ordered In0.75Ga0.25 (Pm-3m), on the lattice of Mg3Ga by r²SCAN => mean distance to the nearest neighbour 3.044 Å, mean distance from the In site to its 12 nearest neighbours 3.044 Å
Cd2SnSSe2 (P3m1), on the lattice of Cd2ZnSSe2 by r²SCAN => mean distance to the nearest neighbour 2.521 Å, mean distance from the Sn site to its 4 nearest neighbours 2.742 Å
cubic zirconium mononitride, +3% uniaxial strain along [111], other dimensions held by r²SCAN => mean distance to the nearest neighbour 2.316 Å, shortest distance from Zr to its first shell of neighbours 2.316 Å, longest distance from Zr to its first shell of neighbours 2.316 Å
Al2AuCuO4 (P-6m2), on the lattice of AuCuGa2O4 by r²SCAN => mean distance to the nearest neighbour 1.960 Å, mean distance from the Al site to its 6 nearest neighbours 1.967 Å
LuZn (Pm-3m), on the lattice of ZrZn by r²SCAN => mean distance to the nearest neighbour 2.878 Å, mean distance from the Lu site to its 8 nearest neighbours 2.878 Å
RbYO2 (R-3m), on the lattice of RbLaO2 by PBEsol => mean distance to the nearest neighbour 2.558 Å, mean distance from the Y site to its 6 nearest neighbours 2.397 Å
ordered InSeBr0.5I0.5 (Cm), on the lattice of In2Te2BrI by HSE06+D3 => mean distance to the nearest neighbour 2.601 Å, mean distance from the Se site to its 3 nearest neighbours 2.669 Å
nickel monoboride (Cmcm), +4.5% shear strain between [010] and [100] by r²SCAN => mean distance to the nearest neighbour 1.934 Å, shortest distance from Ni to its first shell of neighbours 2.085 Å, longest distance from Ni to its first shell of neighbours 2.189 Å
Ge4S2SeTe (C2/m), on the lattice of Sn4S2SeTe by r²SCAN => mean distance to the nearest neighbour 2.586 Å, mean distance from the Ge site to its 6 nearest neighbours 3.014 Å
barium metatantalate (P-31m), +3% biaxial strain in the (11-20) plane, other dimensions held by r²SCAN => mean distance to the nearest neighbour 2.085 Å, shortest distance from Ta to its first shell of neighbours 1.993 Å, longest distance from Ta to its first shell of neighbours 2.009 Å
CsO4Br (F-43m), on the lattice of CsO4Cl by HSE06 => mean distance to the nearest neighbour 1.902 Å, mean distance from the Br site to its 4 nearest neighbours 1.615 Å
CuTl5Y (P4/mmm), on the lattice of YCuIn5 by r²SCAN => mean distance to the nearest neighbour 2.901 Å, mean distance from the Tl site to its first shell of neighbours 3.168 Å
PbSeTeZn (Cc), on the lattice of CdZnSeTe by PBEsol => mean distance to the nearest neighbour 2.574 Å, mean distance from the Pb site to its 4 nearest neighbours 3.046 Å
K2SSbScTe3 (Pm), +2.4% uniaxial strain along [001], other dimensions held by r²SCAN => mean distance to the nearest neighbour 2.969 Å, shortest distance from Sb to its first shell of neighbours 2.897 Å, longest distance from Sb to its first shell of neighbours 3.256 Å
AlAs4B3 (R3m), on the lattice of AlB3P4 by r²SCAN => mean distance to the nearest neighbour 2.023 Å, mean distance from the As site to its first shell of neighbours 2.021 Å
ordered SnS0.2Se0.6Te0.2 (I4mm), on the lattice of Pb5SSe3Te by r²SCAN => mean distance to the nearest neighbour 2.794 Å, mean distance from the Sn site to its 6 nearest neighbours 3.135 Å
Cl2Se2Ti (P-1), on the lattice of ZrSe2Cl2 by r2SCAN+D3(BJ) => mean distance to the nearest neighbour 2.377 Å, mean distance from the Ti site to its 8 nearest neighbours 2.620 Å
GeInY2 (Amm2), on the lattice of La2InGe by r²SCAN => mean distance to the nearest neighbour 3.078 Å, mean distance from the Y site to its 7 nearest neighbours 3.335 Å
InN3ScY (Imm2), -1.5% biaxial strain in the (001) plane, other dimensions held by r²SCAN => mean distance to the nearest neighbour 2.282 Å, shortest distance from Y to its first shell of neighbours 2.331 Å, longest distance from Y to its first shell of neighbours 2.377 Å
CuLaO3 (R-3c), +2.4% uniaxial strain along [0001], other dimensions held by r²SCAN => mean distance to the nearest neighbour 2.064 Å, shortest distance from Cu to its first shell of neighbours 1.960 Å, longest distance from Cu to its first shell of neighbours 1.960 Å
rubidium hexafluoronickelate(IV) (Fm-3m), on the lattice of Cs2NiF6 by r²SCAN => mean distance to the nearest neighbour 2.097 Å, mean distance from the Rb site to its 12 nearest neighbours 3.167 Å
BaLu3 (P4/mmm), on the lattice of BaLa3 by r²SCAN => mean distance to the nearest neighbour 3.567 Å, mean distance from the Lu site to its 12 nearest neighbours 3.804 Å
CHf3N3V (Pmmm), on the lattice of Hf3TiCN3 by PBEsol => mean distance to the nearest neighbour 2.212 Å, mean distance from the V site to its 6 nearest neighbours 2.213 Å
Hf3S4Te2 (C2/m), +2% biaxial strain in the (100) plane, other dimensions held by rVV10 => mean distance to the nearest neighbour 2.628 Å, shortest distance from Hf to its first shell of neighbours 2.524 Å, longest distance from Hf to its first shell of neighbours 2.899 Å